According to GGA-PBEsol, Mo₂AlC MAX phase has a mass density of 7.350 g/cm^3, an average nearest-neighbor distance of 2.269 angstrom, a cell length a of 2.996 angstrom, a c lattice constant of 13.42 angstrom and an average nearest-neighbor distance at the 3-coordinate Mo site of 2.103 angstrom. At the PET-OMat-S (machine-learned potential) level, VHfS₄ in I4̄ shows a volume of 28.2 Å³ per atom. At the GGA-PBEsol level, Au₂InSn in R3̄m shows a volume of 22.2 Å³ per atom. At the optB88-vdW level, Ga₂Al₅As₄Bi₃ in R3m (remark: doubtful: it includes the strain energy of another functional's geometry) shows a formation energy per atom of -0.25 eV per atom.